gas-phase dissociative ionization e⁻ + Nb(NtBu)H2 → NbH2⁺ (rearranged) + NtBu + 2 e⁻ by CCSD(T)//ωB97X-D3(BJ) (remark: not checked against measurements; a large triples correction) => thermochemical threshold energy at 0 K 13.10 eV
gas-phase dissociative electron attachment e⁻ + SiMe3Cl → SiMe3 + Cl⁻ by PBE0-D3(BJ)//ωB97X-D3(BJ) (remark: not checked against measurements) => thermochemical threshold energy at 0 K 1.43 eV